Simulation summary

Q: What does r2SCAN+D3(BJ) give for ordered Ga0.25Al0.75P0.75As0.25 (R3m) (+2.4% [0001] uniaxial strain)?
A: The harmonic average of the effective mass of holes over crystal directions is 0.325 mₑ.

Q: What does GGA-PBEsol give for B2Al3P4As (R3m) (remark: doubtful: the gap is so narrow that the bands may be inverted)?
A: The harmonic average of the effective mass of holes over crystal directions is 0.352 mₑ.

Q: What does GLLB-SC give for Ca2PI (R-3m) (-1.2% [11-20] uniaxial strain)?
A: The harmonic average of the effective mass of holes over crystal directions is 0.829 mₑ.

Q: What does r2SCAN meta-GGA give for NaCrO2 (C2/m) (-1.5% [001] uniaxial strain)?
A: The harmonic average of the effective mass of holes over crystal directions is 2.411 mₑ and the maximum local spin moment is 2.814 μ_B.

Task: estimate the GGA-PBEsol result for rhombohedral perovskite CsGeI3 ((11-20) in-plane biaxial strain of -1%).
Answer: harmonic average of the effective mass of holes over crystal directions 0.138 mₑ, total energy per atom referenced to zero strain 0.706 meV per atom and half-trace of the in-plane stress tensor (compression negative) -0.278 GPa

Task: estimate the GFN1-xTB (tight binding) result for AlB3N3P (Imm2) (at 6 GPa).
Answer: harmonic average of the effective mass of holes over crystal directions 1.013 mₑ

Q: What does DFT-LDA give for ordered MoS0.5Te1.5 (P3m1) (remark: doubtful: the gap is so narrow that the bands may be inverted)?
A: The harmonic average of the effective mass of holes over crystal directions is 1.228 mₑ.

Q: What does DFT-LDA give for MgI2O6 (P21) (shear strain of +6.75% between the [010] and [001] directions) (remark: doubtful)?
A: The harmonic average of the effective mass of holes over crystal directions is 2.360 mₑ.

Task: estimate the GGA-PBEsol result for a sheet of ZnH2O2 (remark: doubtful).
Answer: harmonic average of the effective mass of holes over crystal directions 1.247 mₑ

Q: What does GGA-PBE give for ordered In0.5Ga0.5N (Pmn21)?
A: The harmonic average of the effective mass of holes over crystal directions is 0.136 mₑ.

Task: estimate the GGA-PBE result for Pb2AsTaO6 (Fm-3m) (constrained to the Pb2ScTaO6 lattice).
Answer: harmonic average of the effective mass of holes over crystal directions 0.311 mₑ

Task: estimate the DFT-LDA result for spinel CdIn2O4.
Answer: harmonic average of the effective mass of holes over crystal directions 1.671 mₑ

Task: estimate the GGA-PBEsol result for CdZnNb2S7 (C2) ((001) in-plane biaxial strain of -1.5%).
Answer: harmonic average of the effective mass of holes over crystal directions 0.468 mₑ, total energy per atom referenced to zero strain 1.837 meV per atom and half-trace of the in-plane stress tensor (compression negative) -0.688 GPa

Q: What does GGA-PBEsol give for Ba2ScTaO6 (P4/mmm) ((001) in-plane biaxial strain of -2.4%) (remark: doubtful)?
A: The harmonic average of the effective mass of holes over crystal directions is 1.595 mₑ.

Q: What does GGA-PBE give for YNbO4 (Cmmm)?
A: The harmonic average of the effective mass of holes over crystal directions is 2.321 mₑ.

Q: What does GGA-PBEsol give for In2GaAl3P6 (P-4m2) ((110) in-plane biaxial strain of -1%)?
A: The harmonic average of the effective mass of holes over crystal directions is 0.260 mₑ, the total energy per atom referenced to zero strain is 1.590 meV per atom and the half-trace of the in-plane stress tensor (compression negative) is -1.175 GPa.